HoY3N4 [Pm-3m] by PBEsol -> bulk modulus 169 GPa
Fe3Co10Ni [P3m1] by MEAM (force field) -> bulk modulus 203 GPa
Pd5Co2Fe [Pm] by MACE-MPA-0 (machine-learned potential) -> bulk modulus 170 GPa
TiNbRu4Al2 [R-3m] by SevenNet-l3i5 (machine-learned potential) -> bulk modulus 203 GPa